formula; space group; system; functional; near-Fermi-level density of states (DOS, window half-width ≈ 0.4 eV) [states/eV per atom]
AgCu3Al6; P3m1; lead substitutional on aluminum (site 2 of 6), substitution level 1/18; optB88-vdW; 0.315
HfZrSn; P31m; niobium substitutional on hafnium, substitution level 1/9; r²SCAN; 0.503
CoTi2Si2; P4/mbm; neutral cobalt-on-silicon antisite, 30 atoms/cell; r²SCAN; 0.561
Ta2V2C3; P-1; -; HSE; 0.363